{"compound": "magnesium cobalt germanide (MgCoGe)", "space_group": "P4/nmm, tetragonal", "system": "(100) facet, 5.8 Å thick", "method": "PBEsol", "DOS within ~0.2 eV of EF [states/eV per atom]": 0.907}
{"compound": "AuGa intermetallic", "space_group": "Pnma, orthorhombic", "system": "(100) facet, 6.1 Å thick", "method": "PBEsol", "DOS within ~0.2 eV of EF [states/eV per atom]": 0.355}
{"compound": "ScAgSn intermetallic", "space_group": "P6_3mc, hexagonal", "system": "(10-10) facet, 3.9 Å thick", "method": "r2SCAN", "vacuum work function [eV]": 4.10}
{"compound": "lanthanum molybdenum oxide (LaMoO4)", "space_group": "C2/c, monoclinic", "system": "(010) facet, 11.4 Å thick", "method": "PBEsol", "total magnetic moment per atom [μB/atom]": 0.17}
{"compound": "Mn3Ga2Al intermetallic", "space_group": "P2/m, monoclinic", "method": "r2SCAN", "lattice parameter a [angstrom]": 3.808, "lattice parameter b [angstrom]": 3.732, "c lattice constant [angstrom]": 6.012, "calculated density [g cm⁻³]": 6.787, "average nearest-neighbor distance ⟨dNN⟩ [angstrom]": 2.657, "average bond length from Ga to its 12 closest atoms [angstrom]": 2.675}
{"compound": "TiMo2Al8 intermetallic", "space_group": "Cm, monoclinic", "system": "neutral vacant Al site (site 3 of 8), calculated in a cell of 33 atoms", "method": "MGGAC", "DOS within ~0.4 eV of EF [states/eV per atom]": 0.377}
{"compound": "GaAl2PSb2 (010)", "space_group": "Cm, monoclinic", "system": "4.2 Å thick", "method": "LDA", "E_vac − E_CBM [eV]": 3.72}
{"compound": "zirconium silicide (Zr2Si)", "space_group": "P-62m, hexagonal", "method": "PET-MAD-S 1.6 (machine-learned potential)", "c44 [GPa]": 74.69, "ν_VRH": 0.279, "isotropic aggregate VP [km s⁻¹]": 5.699, "isotropic aggregate VS [km s⁻¹]": 3.158, "Debye temperature (elastic) [K]": 386.6}
{"compound": "CoPtCu intermetallic", "space_group": "I4mm, tetragonal", "method": "PBEsol", "isotropic aggregate VP [km s⁻¹]": 4.952, "isotropic aggregate VS [km s⁻¹]": 2.607, "Debye temperature (elastic) [K]": 374.5}
{"compound": "chalcopyrite CuInSe2", "space_group": "I-42d, tetragonal", "system": "Pt replacing Cu, 1/8 substitution", "method": "r2SCAN", "energy of substitution [eV]": 1.53}
{"compound": "MgHg5SeTe5", "space_group": "Cm, monoclinic", "method": "r2SCAN+D3(BJ)", "heat of formation [eV/atom]": -0.33}
{"compound": "manganese gallium germanide (MnGaGe)", "space_group": "I4/mmm, tetragonal", "system": "(100) facet, 7.8 Å thick", "method": "LDA", "total magnetic moment per atom [μB/atom]": 1.04}
{"compound": "chromium nickel phosphide (CrNiP)", "space_group": "P-62m, hexagonal", "system": "As replacing P (9-fold site), 1/9 substitution", "method": "PBEsol", "energy of substitution [eV]": 1.40}
{"compound": "TaCu intermetallic", "space_group": "P4/nmm, tetragonal", "system": "(001) facet, 15.1 Å thick", "method": "AM05", "DOS within ~0.2 eV of EF [states/eV per atom]": 1.047}
{"compound": "K2MgGeS4", "space_group": "C2, monoclinic", "system": "In replacing Ge, 1/4 substitution", "method": "DD-r2SCANH", "theoretical width of the largest electronic gap close to EF [eV]": 3.687, "theoretical HOMO-LUMO gap [eV]": 0.898, "net spin magnetization integrated over the cell [Bohr magnetons]": 1, "largest single-site spin moment (m_max) [Bohr magnetons]": 0.172}
{"compound": "titanium niobium antimonide (Ti2NbSb)", "space_group": "P4/mmm, tetragonal", "system": "(110) facet, 9.7 Å thick", "method": "r2SCAN", "average nearest-neighbor distance ⟨dNN⟩ [angstrom]": 2.767, "slab thickness between the outermost nuclei [angstrom]": 8.143, "smallest interatomic separation [angstrom]": 2.716}